Compound & Space group & System & Theory & Remark & Result \\
\hline
triclinic diantimony trisulfide & P-1, #2 & two-dimensional structure, 2 layers & LDA & - & harmonic average of the effective mass of holes over crystal directions 1.275 m₀ \\
rhombohedral Sc₃InSi₄O₁₄ & R-3m, #166 & - & rSCAN & - & harmonic average of the effective mass of holes over crystal directions 1.296 m₀ \\
Ba3HfTiMnO9 & P3m1 & - & PBEsol & - & harmonic average of the effective mass of holes over crystal directions 2.413 m₀; largest local magnetic moment (spin contribution) 2.633 Bohr magnetons; magnetocrystalline anisotropy per atom (positive favours an easy axis over an easy plane) 0.000 meV per atom; magnetocrystalline anisotropy energy density (positive for an easy axis) -0.002 MJ/m³; element-resolved orbital moment for the most magnetic element -0.025 Bohr magnetons; formation energy referenced to the P-3m1 phases of Ba₃Hf₂MnO₉ and Ba₃Ti₂MnO₉ 0.987 meV per atom \\
rhombohedral RbNaTlBi & R3m, #160 & - & r2SCAN & - & harmonic average of the effective mass of holes over crystal directions 0.433 m₀ \\
Mo3WO8F8 & Imm2 & - & rev-vdW-DF2 & doubtful & harmonic average of the effective mass of holes over crystal directions 1.800 m₀ \\
rhombohedral CaMg₃O₈ & R-3, #148 & - & r2SCAN & - & harmonic average of the effective mass of holes over crystal directions 1.629 m₀; formation energy referenced to the Pa-3 phases of MgO₂ and CaO₂ 12.89 meV per atom \\
tetragonal Cs₂MoOCl₅ & I4mm, #107 & - & r2SCAN & - & harmonic average of the effective mass of holes over crystal directions 2.910 m₀; largest local magnetic moment (spin contribution) 0.481 Bohr magnetons \\
triclinic LaGaAl₂O₆ & P-1, #2 & - & rMS-RPBEl & doubtful & harmonic average of the effective mass of holes over crystal directions 1.173 m₀ \\
monoclinic Mg₂AgInS₄ & Cm, #8 & - & r²SCAN+D4 & doubtful & harmonic average of the effective mass of holes over crystal directions 0.934 m₀ \\
cubic SnC₇ & P-43m, #215 & - & HISS & - & harmonic average of the effective mass of holes over crystal directions 0.331 m₀ \\
orthorhombic ZrSnSe₄ & Cmc2₁, #36 & two-dimensional structure, 2 layers & r²SCAN+D3(BJ) & - & harmonic average of the effective mass of holes over crystal directions 0.451 m₀ \\
monoclinic WMo₄S₄Se₆ & Cm, #8 & two-dimensional structure, 1 layer & LDA & doubtful & harmonic average of the effective mass of holes over crystal directions 0.572 m₀ \\
AlBSb2 & I-42d & - & r2SCAN & - & harmonic average of the effective mass of holes over crystal directions 0.271 m₀; formation energy referenced to the P42/mnm phases of AlSb and BSb 189.3 meV per atom \\
monoclinic LuInI₆ & C2, #5 & two-dimensional structure, 1 layer & mBEEF & - & harmonic average of the effective mass of holes over crystal directions 0.762 m₀ \\
monoclinic Ag₂CdSiS₃Se & Cm, #8 & - & r2SCAN & - & harmonic average of the effective mass of holes over crystal directions 1.053 m₀ \\
tetragonal CsK₃V₄N₈ & P-4m2, #115 & - & OFR2 & doubtful & harmonic average of the effective mass of holes over crystal directions 0.273 m₀ \\
cubic Ca₄H₃F₅ & P-43m, #215 & - & r2SCAN & - & harmonic average of the effective mass of holes over crystal directions 2.185 m₀; median energy of optical transitions 10.48 eV; formation energy referenced to the Fm-3m phases of CaF₂ and CaH₂ 6.975 meV per atom \\
monoclinic Ga₂PAs & P2₁/m, #11 & - & PBEsol & - & harmonic average of the effective mass of holes over crystal directions 0.163 m₀ \\
B2NP & Pmc21 & - & r2SCAN & - & harmonic average of the effective mass of holes over crystal directions 0.301 m₀ \\
trigonal MgPb₂S₂Se & P3m1, #156 & - & PBEsol & - & harmonic average of the effective mass of holes over crystal directions 0.194 m₀; polycrystalline shear modulus in the Voigt-Reuss-Hill approximation 31.00 GPa; isotropic Young's modulus in the Voigt–Reuss–Hill (VRH) scheme 79.66 GPa; C11 96.23 GPa; C12 39.69 GPa \\
trigonal Zn₆Se₅Te & P31m, #157 & - & r2SCAN & - & harmonic average of the effective mass of holes over crystal directions 0.324 m₀ \\
monoclinic HfS₂Cl₂ & C2/m, #12 & - & MS2 & - & harmonic average of the effective mass of holes over crystal directions 2.741 m₀ \\
GeBi2S4 & R-3m & - & HLE17 & doubtful & harmonic average of the effective mass of holes over crystal directions 0.606 m₀ \\
Cs5F4Cl & C2/m & - & PBEsol & doubtful & harmonic average of the effective mass of holes over crystal directions 4.900 m₀ \\
monoclinic In₂Ga₄Te₃Se₃ & Cm, #8 & - & r²SCAN+D3(BJ) & - & harmonic average of the effective mass of holes over crystal directions 0.531 m₀ \\
Mg2VI6 & C2/m & - & HSE12 & doubtful & harmonic average of the effective mass of holes over crystal directions 2.089 m₀ \\
triclinic Y₄Hf₂ZrO₁₂ & P1, #1 & - & r2SCAN & doubtful & harmonic average of the effective mass of holes over crystal directions 2.020 m₀ \\
Ba2PoMnO6 & Fm-3m & - & HSE12 & not the ground state & harmonic average of the effective mass of holes over crystal directions 0.130 m₀; largest local magnetic moment (spin contribution) 2.929 Bohr magnetons \\
triclinic SnGe₃Se₄S₄ & P1, #1 & - & rev-vdW-DF2 & - & harmonic average of the effective mass of holes over crystal directions 0.469 m₀; formation energy referenced to the Pc phases of GeSeS and SnSeS 1.116 meV per atom \\
HfP2O6ClF & P3m1 & - & MS2 & doubtful & harmonic average of the effective mass of holes over crystal directions 2.477 m₀ \\
cubic Cs₃RbPb₄Br₁₂ & Im-3m, #229 & - & mTASK & - & harmonic average of the effective mass of holes over crystal directions 0.211 m₀ \\
monoclinic MgCd₄Se₅ & Cm, #8 & - & vdW-DF3-opt2 & - & harmonic average of the effective mass of holes over crystal directions 0.232 m₀ \\